Computed values

Calculations on wurtzite Al0.75Sc0.25N with Ga on 25% of the cation sites (stress-free, one quasi-random Al24Sc12Ga12N48 cell) with r2SCAN+rVV10 yield a mass density of 4.061 g/cm³, an effective polar phonon frequency normal to the c axis of 596 cm-1 and an effective frequency of polar phonons polarised along c of 509 cm-1.
Calculations on randomly placed interstitial C atoms in Ru [P63/mmc] (6.2 per 100 lattice sites) with DFT (PBEsol) yield a ρ of 12.3 g/cm³ and a volume change relative to the perfect crystal with the same number of lattice sites (uncertainty at least 0.5 percentage points) of 3.6 %.
With r2SCAN+rVV10, we obtain for Gd/Nb co-doped tetragonal ZrO2 (P42/nmc) with 12.5% Gd and 12.5% Nb on the cation sites (stress-free, one quasi-random Zr24Gd4Nb4O64 cell) a mass density of 6.380 g/cm³ and an effective polar phonon wavenumber of 245 cm-1.
With r2SCAN+rVV10, we obtain for wurtzite Al0.75Sc0.25N with C on 4.17% of the anion sites and O on 4.17% of the anion sites (stress-free, one quasi-random Al36Sc12C2N44O2 cell) a mass density of 3.364 g/cm³, an effective polar phonon frequency normal to the c axis of 625 cm-1 and an effective frequency of polar phonons polarised along c of 467 cm-1.